DFT results

When a two-dimensional crystal of ordered PdSe$_{0.5}$S$_{1.5}$ in Pc, #7 (2-layer slab) is calculated with HSE06 hybrid DFT, the theoretical band gap is 1.3 eV.
We ran DFT (PBEsol) on a (11$\bar{2}$0)-oriented film of IrCo$_{2}$Ni (approx. thickness 8 Å, Ru instead of the outermost Co) and found that its net spin moment is 0.9 μB/atom.
When MgAgInSeS$_{2}$ in Cm, #8 is calculated with r2SCAN meta-GGA, the electron band mass is 0.18 mₑ.
When neutral $\mathrm{Co_{Zr}}$ (14-fold site) in Zr$_{6}$CoSn$_{2}$ in P$\bar{6}$2m, #189 (27-atom host supercell) is calculated with HISS (remark: doubtful: the cells may be in different spin or electronic states, so their differences needn't come from the stated change), the density of electronic states g(E) within roughly 0.4 eV on either side of the Fermi level is 0.581 states/eV per atom.
We ran DFT (PBEsol) on $\mathrm{Si_{Ti}}$ in γ-TiAl in P4/mmm, #123 (1 in every 16 substituted) and found that its substitutional energy is 0.0 eV.
When YB2C in Pbam is calculated with r2SCAN meta-GGA, the length of lattice vector a is 6.728 Å, the cell parameter along the b axis is 6.839 Å, the cell length c is 3.741 Å, the crystal density is 4.728 g/cc, the mean nearest-neighbour distance is 1.852 Å and the minimum atomic pair distance r$_{min}$ is 1.605 Å.
We ran HSE06 hybrid DFT on $\mathrm{Cs_{Rb}}$ in Rb$_{2}$Ag$_{2}$HfS$_{4}$ in C222, #21 (1 in every 8 substituted) and found that its theoretical largest energy gap near the Fermi level is 2.796 eV and its theoretical ε(lowest unoccupied) − ε(highest occupied) is 2.796 eV.
We ran r2SCAN meta-GGA on Hf$_{2}$RuZn (110) in P4/mmm, #123 (6.8 Å thick film) and found that its surface formation energy is 2.0 J m-2.